Computed values

1. LaCuIn3 (space group I4mm, tetragonal): MS-PBEl electronic density of states near the Fermi level (within about 0.2 eV) 0.321 states/eV per atom
2. Ca2HgZnTe4 (space group R3m, rhombohedral): DD-r2SCANH theoretical band gap 1.68 eV